Computed values

## N substituting for O near the a-Al2O3/a-InGaZnO4 interface, 5.2 Å into the amorphous Al2O3 from interface 2, at a site bonded to 3 Al, Fermi level at the VBM of amorphous InGaZnO4, against N2 molecules and O2 molecules
HISS results
remark: one site in one model; a nearby site is lower; a lower state of another sort isn't counted; includes a wider rearrangement of the stack; not converged with the cell's size; an unsure charge correction; not checked against measurements
E_f (q = +4): -5.36 eV

## zircon-type ZrSiO4, point defect Ag_Si
HSE06 results
remark: a charge may not be stable; the carriers may be the host's own; a further charge may be stable
most positive stable charge state: 3 e

## bare 4H-SiC(11-20), surface Si atom (bonded to 3 C, and to Cl of the adsorbate; 0.1 Å below the adsorbate-free surface's top heavy atom; one of 2 alike) beside reacted SiH2Cl2 (split into ClH2Si (on C and Si) and Cl (on Si)), coverage 0.93 per nm²
HSE06 ΔSCF on r²SCAN+rVV10 geometries results
remark: its lab check passed, but had no case like this; other products may be lower
EB(Si 2p3/2) (adsorbate-free surface E_vac = 0, calibrated to one experimental line): 105.97 eV
Si 2p3/2 CLS relative to the substrate component: 0.41 eV

## Pd diffusion along the Σ5 (210)[001] symmetric tilt grain boundary in fcc Ir
RPBE results
remark: the same calculation in r2SCAN missed its lab check
ΔE_seg (reference: most stable solute site in bulk Ir, negative = segregation favored): -0.58 eV

## wurtzite AlN (P63mc), O on N's site next to Ti on Al's site, charge -1, spin 3/2, about C1 symmetry, nucleus: Al with 4 N at 1.87 to 1.90 Å, 5.3 Å from the atom with the most spin
DD-PBE0 on HSE06 geometries results
aluminum-27 nuclear quadrupole coupling eQV_zz/h: 2.57 MHz
net unpaired spin inside the atomic Voronoi polyhedron: 0.009 electrons

## cleavage of CH2CHCH2* into CH2CHCH* + H* on a δ-Ni2Si(100) slab (cell axes b < a < c) terminated by Ni and pre-covered by 11.5 Si per nm², 1.05 nm² cell
RPBE//rev-vdW-DF2 results
remark: the barrier may be too high, as the path starts above the reactants' lowest state; the surface itself rearranges
ΔEa,app (covered − clean), with gas-phase reference states: -0.12 eV

## O interstitial near the amorphous HfO2/amorphous Al2O3 interface, 0.3 Å into the amorphous Al2O3 from interface 2, bonded to 2 Al + 1 Hf at charge 0, bonded to 2 Al + 1 Hf at charge -2
HISS results
remark: one site in one model; includes a wider rearrangement of the stack; the defect moves or rebonds away from this site; not converged with the cell's size; the same calculation in HSE06 missed its lab check
effective electron correlation energy, U_eff, of the defect in charge state -1: -1.47 eV

## ligand-loss step in which adsorbed Al(N(CH3)2)(Cp) sheds its Cp ring, which stays adsorbed, leaving Al(N(CH3)2)*, on the NiAl(100) surface terminated by Al
harmonic transition-state theory on r²SCAN+rVV10//rev-vdW-DF2 results
remark: the same calculation in rev-vdW-DF2 missed its lab check on barriers; an adsorbate's ring lies on the surface, and has nearly left its metal; the saddle is mainly another motion than the bond's breaking
log10 k_fwd (s⁻¹) at 200 °C: 1.7
log10 k_fwd (s⁻¹) at 300 °C: 3.9
log10 k_fwd (s⁻¹) at 400 °C: 5.4

## reaction cyclo[C(CH2CH3)(SiI3)CHCHCHCH]* → cyclo[C(CH2CH3)(SiI2)CHCHCHCH]* + I* on Ni/Si-terminated NiSi(010) (axes b < a < c)
r²SCAN+rVV10//rev-vdW-DF2 results
remark: not checked against measurements
reaction energy with each species adsorbed separately: -2.17 eV

## pristine (0001) facet of β-phase Si3N4, C atom (bonded to 3 H and Si; C-Si 1.86 Å) of intact adsorbed SiMe3(NHSiMe3), coverage 0.67 per nm²
r²SCAN on r²SCAN+rVV10 geometries results
remark: the surface is metastable, as it has a lower form; at best metastable, as a reacted form is lower
ground-state q_Bader(C): -0.74 e
Bader charge of C with the core hole (hole charge included): -1.41 e
number of electrons gained by the adsorbate on core-hole formation from Bader analysis, which overestimates the charge transfer: 0.11

## diamond cubic Si (Fd-3m), (Sb_Si–Te_Si) defect complex, net spin 0 μB at charge +3 and 1 μB at charge +2
DD-r²SCAN + one-dimensional multiphonon theory with HSE06 coupling results
remark: the pair isn't bound at some charges; depends on where the coupling is taken; such values missed their lab check badly, and real capture can be far faster
hole capture cross section by direct multiphonon emission at 300 K for the defect in charge state +2: 3.9e-21 cm²

## h-BN (P63/mmc), C on B's site next to C on B's site, at the measured lattice, charge +1, spin 1/2, about C2v symmetry, nucleus: B with 3 N at 1.43 to 1.46 Å, 2.46 Å from the atom with the most spin
HSE06 results
remark: in a test radical the isotropic part was over 25% off the all-electron value
¹¹B isotropic HFCC: -3.49 MHz
¹¹B anisotropic hyperfine constant b (A∥ = a + 2b): -0.71 MHz